Computed values

| Crystal | Symmetry | Case | Functional | Remark | Result |
|---|---|---|---|---|---|
| amorphous Ga-Zn-O with Ga:Zn = 1:5 | - | O atom (bonded to 4 Zn; 2.90 Å from the defect) at an O vacancy holding one H (charge +1; as H on metal; the missing O was bonded to 4 Zn; nearest metals Zn at 1.6 Å, Zn at 2.0 Å, Zn at 2.1 Å, Zn at 2.9 Å and Zn at 3.5 Å) | LAK on r2SCAN geometries | such values missed their lab check; a learned potential made the glass | nuclear quadrupole coupling constant C_Q of ¹⁷O 2.33 MHz |
| the aqueous cleavage of the Ge-Si bond of Ge(OH)3-SiH3 (a cluster model of SiGe) by water (helped by H3PO4) | - | 3 further explicit waters, etchant at 1 mol/L, direct path with no adduct | LC-ωPBE-D3(BJ)/SMD//B3LYP-D4 | this method missed its lab check; the change with temperature is unreliable; ωB97M-V's barriers for Ge and SiGe are far above those from measured etch rates | log10 of the Eyring rate constant per bond (s⁻¹) at 80 °C and 1 M etchant -16.8; log10 of the Eyring rate constant per bond (s⁻¹) at 160 °C and 1 M etchant -13.2 |
| reaction Ni(tmeda)Cl2* + H* → Ni(tmeda)Cl* + HCl* on Ni/Si-terminated NiSi(111) precovered with 2.6 H per nm² | - | 1.54 nm² cell, tmeda: tetramethylethylenediamine | r2SCAN+rVV10//rev-vdW-DF2 | the same calculation in rev-vdW-DF2 missed its lab check on clean surfaces' barriers; an adsorbed state may be short-lived; the layer rearranges into a higher form than its reference, and a lower one may exist | E<sub>a</sub> relative to separately adsorbed reactants 1.46 eV |
| interstitial O in non-crystalline Ga-Zn oxide of metal ratio Ga:Zn = 2:1 | - | site-averaged | HSE06 (relaxed in HSE06) | a learned potential made the glass; not checked against measurements, and a related check on crystals missed | (0/-) level's depth below the conduction band minimum 1.28 eV; (-/2-) level's depth below the conduction band minimum 2.00 eV; (0/2-) level relative to the valence band maximum 1.46 eV; (0/-) level relative to the valence band maximum 1.82 eV; (-/2-) level relative to the valence band maximum 1.11 eV |
| V2N | P-31m | O trapped at a vacancy of N, the lowest of the inequivalent N sites | PBEsol on rescaled r2SCAN geometries | not checked against measurements; includes the vacancy's move to another kind of site | log10 of the vacancy concentration per host atom required to trap 50% of the O at 100 °C -27.7; log10 of the vacancy concentration per host atom required to trap 50% of the O at 400 °C -15.2; log10 of the vacancy concentration per host atom required to trap 50% of the O at 800 °C -9.5 |
| 4H-SiC | P63mc | Mg on Si's site next to N on C's site, 4H polytype, charge -1, on the Si site with 4 C at 1.88 to 1.89 Å and the C site with 4 Si at 1.88 to 1.90 Å, atom: Si with 1 N at 1.82 Å and 3 C at 1.87 to 1.88 Å, 1.8 Å from the defect | r2SCAN ΔSCF | such values missed their lab check; the frozen core may make Si's shifts 10 to 20% too large | Si 2p XPS chemical shift vs. the equivalent site in the defect-free crystal 0.26 eV; Si 2p core-level binding energy shift relative to the average over Si sites in the perfect crystal 0.25 eV; initial-state term of ΔE<sub>B</sub>(Si 2p) (defective minus perfect crystal, same site) 0.18 eV; final-state relaxation contribution to the Si 2p BE shift from the perfect-lattice value at the same site 0.08 eV |
| antipolar orthorhombic (Pbca) Hf0.5Zr0.5O2 with Sr on 3.12% of the cation sites and compensating vacancies on 1.56% of the O sites | - | clamped to the polar phase's (001) plane at -3% biaxial strain, in its own lowest orientation, one quasi-random Zr16Hf15SrO63 cell | DFT (PBEsol) | not checked against measurements | total energy relative to the ferroelectric orthorhombic (Pca2_1) film -82.5 meV per formula unit |
| bixbyite In2O3 | Ia-3 | Sn on In's site next to a vacancy of In, on the In site with 6 O neighbours at a mean 2.18 Å and the In site with 6 O neighbours at a mean 2.19 Å, net spin 1 μB at charge +1 and 0 μB at charge 0 | DD-r2SCAN + one-dimensional multiphonon theory with HSE06 coupling | one charge is never the lowest (negative U); the host also self-traps holes; from an extrapolated curve; such values missed their lab check badly, and real capture can be far faster | direct non-radiative multiphonon capture cross-section for holes at 300 K, defect initially in charge state 0 1e-16 cm² |
| Ruddlesden-Popper Sr<sub>4</sub>Ti<sub>3</sub>O<sub>10</sub> with 2 Ti replaced by Zr per 2 formula units | - | most stable ordering found, fully relaxed to zero stress, space group P21/c, a ≤ b in the undistorted Ruddlesden-Popper cell | r2SCAN+rVV10 | this method missed its lab check; the Ruddlesden-Popper cell can't hold tilts that may lower it | soft-mode frequency ω<sub>s</sub> in the a direction 71 cm^-1; soft-mode frequency ω<sub>s</sub> in the b direction 71 cm^-1; wavenumber of the soft transverse optical phonon polarised along c 188 cm^-1; soft-mode dielectric strength normalised to the sum over all polar phonons (E ∥ a) 0.39; relative contribution of the soft mode to the lattice dielectric constant along b 0.39; soft-mode dielectric strength normalised to the sum over all polar phonons (E ∥ c) 0.13 |
| hydroxylated α-Al<sub>2</sub>O<sub>3</sub>(0001), with 15.3 bridging OH per nm² | - | reaction O-H* + Zr(OMe)4 → O-Zr(OMe)3* + MeOH (first ligand exchange), computational cell spanning 1.37 nm^2 | transition-state theory on r2SCAN+rVV10 | this method missed its lab check on barriers; the products lie above the transition state | log10(k/s⁻¹) from the adsorbed state at 100 °C 9.1; log10(k/s⁻¹) from the adsorbed state at 200 °C 10.0; log10(k/s⁻¹) from the adsorbed state at 300 °C 10.5; log10(k/s⁻¹) from the adsorbed state at 400 °C 10.9 |
| Cl<sub>2</sub> adsorbate on a bare m-HfO<sub>2</sub>(001) slab | - | intact molecule, surface coverage 0.95 nm^-2 | ωB97M-V//r2SCAN+rVV10 | not checked against measurements; partly dissociated, with a bond stretched by over 18%; the surface is metastable, as it has a lower form; at best metastable, as a reacted form is lower in r2SCAN+rVV10; a bond of the surface opens | binding energy to the surface (negative if bound) -0.55 eV |
| cubic yttrium(III) oxide | Ia-3 | (Al<sub>Y</sub>–Al<sub>Y</sub>) defect complex, defect charge -1, S = 1/2, Y positions (6 × O, d<sub>avg</sub> = 2.28 Å) and (6 × O, d<sub>avg</sub> = 2.28 Å), ~C1 point symmetry | PBEsol on HSE06 geometries | - | spin population summed over all Al atoms 0.01 electrons; spin population summed over all O atoms 0.39 electrons; spin population summed over all Y atoms 0.60 electrons |